First-principles data

The reaction H2Se(g) → SeH* + H* (dissociative adsorption) at neighbouring atoms of two dimers in one row (bare Ge and bare Ge) on bare Ge(001)-2×1 surface (lateral cell area of 2.56 nm²) was studied in HSE06-D3(BJ)//r²SCAN+rVV10 (remark: r2SCAN+rVV10 missed its lab check on barriers), where its E_a from the adsorbed state equals 0.14 eV, its E_TS − E(separated reactants) equals -0.82 eV and its energy barrier of the reverse step equals 0.92 eV. Within ωB97M-V//ωB97X-D3(BJ), the gas-phase dissociation ScCl2(OtBu)⁻ → ScCl(OtBu)⁻ + Cl (remark: not checked against measurements) is found to have a dissociation energy D_0 of 5.47 eV. A Ga–Si defect pair (Ga_As–Si_As) in zinc-blende GaAs (charge 0, spin 1/2, about C1 symmetry, nucleus: Ga with 3 As at 2.43 to 2.47 Å and 1 Ga at 2.52 Å, 2.52 Å from the atom with the most spin) was studied in PBEsol on HSE06 geometries (remark: sensitive to the k-mesh), where its spin density integrated over the atom's Voronoi cell equals 0.110 electrons. RuCl₂ adsorbate on RuSi(110) in the CsCl structure, terminated by both Ru and Si, carrying 14.4 preadsorbed Si per nm² (lateral cell area: 0.97 nm²) was studied in rev-vdW-DF2 (remark: this method missed its lab check on clean surfaces; the surface itself rearranges; an adsorbed state may be short-lived), where its formation energy E_f with respect to solid ruthenium and gaseous HCl and H₂ equals -1.91 eV and its change in E_ads with respect to the pristine surface (positive = less strongly bound) equals -0.86 eV. SiH₂Cl on the Ni-terminated (100) surface of δ-Ni₂Si (axes b < a < c) bearing 5.7 Cl atoms per nm² (lateral cell area: 1.05 nm²) was studied in optB88-vdW//rev-vdW-DF2 (remark: the same calculation in rev-vdW-DF2 missed its lab check on clean surfaces), where its formation energy E_f with respect to gaseous SiH₄, HCl and H₂ equals -2.12 eV and its change in E_ads with respect to the pristine surface (positive = less strongly bound) equals 0.39 eV. Within r2SCAN, heavily mercury-doped GaAs (F-43m, 1.4×10²¹ dopant atoms/cm³ on 6.25% of the gallium sites) (neutral dopants arranged periodically, fixed undoped r2SCAN cell, without spin-orbit interaction) (remark: not checked against measurements; the mass is rough, as the band is strongly mixed) is found to have a ratio of doped to pristine band group velocity at the Fermi level, with supercell folding corrected for of 0.97. Within HSE06 on r²SCAN geometries, a Zn atom (bonded to 5 O; 3.89 Å from the defect) at interstitial H (charge -1; as H on metal; nearest metals Zn at 1.8 Å, In at 1.9 Å, Zn at 2.3 Å, Zn at 2.9 Å and In at 3.5 Å) in amorphous InZnO_x (In/Zn = 2/1) (remark: such values missed their lab check; a learned potential made the glass; usually not the lowest form at this charge) is found to have a QCC C_Q for Zn-67 of 16.0 MHz. Within PBEsol on r²SCAN+rVV10 geometries, a slab model of the orthorhombic Pca21 ZrO₂ (101) surface (free-standing, 8 cation layers) (polar c axis, 1 O adsorbed as peroxide per 37 Å² cell on each surface) (remark: not checked against measurements; includes the effect of the field from its faces' net charge; it may have no barrier to the lower form; only metastable) is found to have a surface excess energy per unit area relative to the parent crystal and gaseous O₂ at 0 K, averaged over both sides of 1.758 J m-2 and a total energy referenced to the bulk monoclinic (P21/c) crystal and isolated O₂ molecules at T = 0 K of 561.0 meV per cation. An F atom (in F3W; bonded to W, and to W of the surface; one of 2 alike) of the adsorbed product of the step WF4* → WF3* + F* (earlier: WF6 dissociates at its bond to F, then the fragment gives F to the face) on clean W(110) surface (areal coverage of 0.88 per square nanometer) was studied in RPBE ΔSCF on r²SCAN+rVV10 geometries (remark: its lab check passed, but had no case like this; the product may have lower forms), where its E_B(F 1s) (E_F = 0, calibrated to one experimental line) equals 684.63 eV. the reaction HCOOH* → COOH* + H* on Ir(111) precovered with 3.1 acac per nm² (1.61 nm² cell, acac: acetylacetonate) was studied in harmonic transition-state theory on rev-vdW-DF2 (remark: this method missed its lab check on clean surfaces' barriers; the layer rearranges into a lower form than its reference; the layer has a lower arrangement that the search missed; counts from the reactant's rearranged layer; the top may be too high, as its layer is in a higher form than the reactant's; the search may have missed a lower arrangement of the layer), where its 200 °C forward rate constant, log10(k/s⁻¹) equals 5.1, its 300 °C forward rate constant, log10(k/s⁻¹) equals 6.2 and its 400 °C forward rate constant, log10(k/s⁻¹) equals 6.9. In on Pb's site in galena (PbS) (Fm-3m) was studied in r²SCAN+rVV10, where its nearest-neighbour In–S distance, charge state +1 equals 2.64 Å and its In dopant offset from the lattice site at q = +1 equals 0.01 Å. Within r²SCAN+rVV10, the reaction C2H4(g) → C2H4* (addition to dangling bonds; one C atom bonds to each site) at two top atoms that face each other across a trough (bare C and bare C) on otherwise H-passivated C(110) diamond surface (lateral cell area of 1.07 nm²) is found to have a C–C interatomic distance in the product geometry, shorter of the two new bonds of 1.56 Å and a larger of the two new C–C bond distances in the product structure of 1.56 Å. Within rev-vdW-DF2, MoCpN adsorbed on Mo(110) precovered with 10.7 O per nm² (1.12 nm² cell) (remark: the layer has a lower arrangement that the search missed) is found to have a net Bader charge of the adsorbate of -0.18 e, a work function change upon adsorption, ΔΦ of -1.09 eV and a highest harmonic vibrational frequency of the adsorbate of 3170 cm^-1. Within r²SCAN+rVV10, the band of the torsion of OH bonded to Hf (mixed with the motion of the slab's own bonds; one mode per cell) at the reacting site before the step O-H* + SiH3(NSi2H6) → O-SiH3* + disilazane on (-111) facet of monoclinic HfO₂ hydroxylated to 2.3 terminal and 2.3 bridging OH sites per nm² (A_cell = 1.3 nm²) (remark: less sure, as it couples to atoms that were held) is found to have a weight of the assigned motion in the band of 63 %. Within r²SCAN ΔSCF on r²SCAN+rVV10 geometries, a C atom (in a molecule with no bond to the surface; bonded to 3 H and C; one of 2 alike) of intact adsorbed SiMe3(NEt2) on (101) face of alpha-cristobalite SiO₂ carrying 4.9 hydroxyls per square nanometre as single silanols (areal coverage of 0.61 per square nanometer) (remark: not checked against measurements) is found to have a core-level C 1s binding-energy shift (relative to C bonded to 3 H and C in gaseous SiMe3(NEt2)) of -0.02 eV. Within DD-RSH-CAM, Sn on As's site in luzonite Ga3AlAs4 (P-43m) (an ordered alloy) (remark: this method missed its lab check) is found to have a (0/+1) donor level above the valence band of 0.16 eV, a (0/+1) donor level below the conduction band of 1.73 eV, a (−1/0) acceptor level above the valence band of 0.47 eV and a (−1/0) acceptor level below the conduction band of 1.42 eV. Within r2SCAN, a vacancy–H defect pair (V_La–Hᵢ) in A-type La₂O₃ (charge -2, C1 but nearly Cs symmetry, local vibrational mode: the highest of 3, mainly a stretch of O-H) is found to have a vibrational frequency in the harmonic approximation of 3727 cm^-1, an ω_harm (defect H → D) of 2713 cm^-1 and a harmonic frequency ω with an O atom 0.97 Å away from the defect's H labeled as ¹⁸O instead of ¹⁶O of 3715 cm^-1. an O vacancy in amorphous In-Ga-Zn oxide (In:Ga:Zn = 2:1:1) (171-atom sample no. 7) was studied in HSE06 (relaxed in HSE06) + transition-state theory with r²SCAN prefactors (remark: a learned potential made the glass; not checked against measurements; corrected for the glass's own relaxation), where its log10 D (cm²/s) at 400 °C, q = +2 equals -10.5. polar o-HfO₂ with 3.12% of the cations replaced by Be and 1.56% of the O sites left vacant as compensation ((001) film, 0% biaxial strain, one Hf₃₁BeO₆₃ SQS, lowest-barrier unconstrained switching path found, 32 f.u.) was studied in r²SCAN+rVV10, where its transition-state volume per cation equals 33.11 Å3 and its theoretical electronic band gap (at the transition state) equals 3.93 eV. Within ωB97X-D3(BJ), the SiBr₃I + HI → SiBr₂I₂ + HBr protolysis transition state in the gas phase (S = 0 pathway) is found to have a forming H–Br bond length of 1.55 Å and a H–Br Mayer bond order (forming bond) of 0.65. N_O near the a-HfO₂/a-InGa₃Zn₂O₈ interface (within a-HfO₂, 1.1 Å beyond interface 1, first shell of 3 Hf) was studied in HISS (remark: one site in one model; a metastable level in HSE06; the same calculation in HSE06 missed its lab check), where its Fermi level above the amorphous InGa₃Zn₂O₈ VBM at which charge states 0 and -1 have equal formation energy equals 2.79 eV. Within LDA, a bilayer of GaSe-type Ga2SeTe (Se-Ga-Ga-Te from the bottom) on SnSe2 in AbC AbbA stacking (stacking sequence read from the bottom up, capital letters denote anions, lattice-matched by strain) (remark: not checked against measurements; rough, as the gap is nearly or fully closed) is found to have an interlayer separation measured between the facing planes of atoms of 2.834 Å, an out-of-plane potential difference (top minus bottom, in vacuum) of 507.0 mV, an interlayer shear frequency ω_S in the rigid-layer model of 18.5 cm^-1 and an ω_LBM (rigid layers) of 26.2 cm^-1. Interstitial Co diffusion in hexagonal NbSi₂ (No. 180) was studied in optB86b-vdW on r²SCAN geometries, where its magnetic moment of Co at the transition state equals 0 μB. An O atom (bonded to 1 Ga and 2 Zn; 3.59 Å from the defect) at an O vacancy holding one H (charge -1; as H on metal; the missing O was bonded to 4 Zn; nearest metals Zn at 1.6 Å, Zn at 1.8 Å, Zn at 2.1 Å, Zn at 2.3 Å and Zn at 3.1 Å) in amorphous GaZnO_x (Ga/Zn = 1/5) was studied in HSE06 on r²SCAN geometries (remark: such values missed their lab check; a learned potential made the glass; it may ionize in a larger cell; metals trap two of the electrons, and in HSE06 such forms are almost never as stable as charge +1), where its oxygen-17 quadrupolar coupling C_Q equals 5.14 MHz. Within r²SCAN+rVV10//rev-vdW-DF2, the reaction Al(dmap)I* → Al(dmap)* + I* on Al/Cu-terminated θ-CuAl2(101) (dmap: 1-dimethylamino-2-propoxide) (remark: this method puts whole depositions too far uphill) is found to have a reaction energy for separately adsorbed reactants and products of -0.09 eV. Within ωB97X-D3(BJ), gaseous Zn(dmp)2⁺ (doublet, cation of: bis(3-dimethylaminopropyl)zinc) is found to have a length of the shortest bond between central Zn and ligand C of 1.974 Å, a center-to-ligand d_max(Zn–C) of 2.430 Å, a length of the shortest bond between central Zn and ligand N of 2.060 Å, a center-to-ligand d_max(Zn–N) of 2.143 Å, a carbon–zinc–carbon angle of 107 deg and a smallest C–Zn–N valence angle of 85 deg. Within ωB97M-V//ωB97X-D3(BJ), gaseous SbH2(OtBu) (name: (tert-butoxo)dihydridoantimony) is found to have a Sb 5p AO contribution to the excess-electron MO (optimized anion) of 69 %, an O 2p AO contribution to the excess-electron MO (optimized anion) of 14 %, a H 1s AO contribution to the excess-electron MO (optimized anion) of 7 % and an RMS orbital radius of the additional electron in the relaxed negative ion of 2.1 Å. Mg on Ti's site next to interstitial H in anatase TiO2 (I41/amd) (charge -1, C1 but nearly Cs symmetry) was studied in HSE06 at r²SCAN's lattice, where its d(H–O) at the defect equals 0.969 Å and its d(H···O) from the defect H to the closest acceptor it faces equals 2.114 Å. WCl₅ on the bare In₀.₅Ga₀.₅As(110) surface (not dissociated, surface concentration 0.69E14 cm-2) was studied in HSE06-D3//r²SCAN+rVV10 (remark: the same calculation in r2SCAN+rVV10 missed its lab check; the gap nearly closes, so it's sensitive to the cell and method; the alloy is an ordered stand-in), where its ΔE_ads (negative means binding) equals -2.20 eV. VAl3 (I4/mmm) (D022 structure, in shear on (001) along [010], other stresses relaxed) was studied in r2SCAN (remark: past the first instability in r2SCAN), where its true shear stress τ at γ = 24.5% equals 19.5 GPa, its true shear stress τ at γ = 26.8% equals 19.8 GPa, its true shear stress τ at γ = 28% equals 19.8 GPa and its true shear stress τ at γ = 29.8% equals 19.3 GPa. a single Sn adatom on the Cu(100) surface was studied in r²SCAN+rVV10, where its nearest-neighbour distance to Cu at the preferred adsorption site equals 2.58 Å, its elevation above the unadsorbed surface's outermost atom at the energetically lowest site equals 1.85 Å, its QTAIM (Bader) charge at the minimum-energy site equals 0.28 e and its absolute Hirshfeld spin moment of the adatom at its most stable site equals 0.00 μB. the reaction HfHCp(NH)* → HfH(Cp)* + NH* on Hf/N-terminated HfN(100) was studied in r²SCAN+rVV10//rev-vdW-DF2 (remark: the same calculation in rev-vdW-DF2 missed its lab check), where its activation barrier relative to the adsorbed reactant equals 2.34 eV.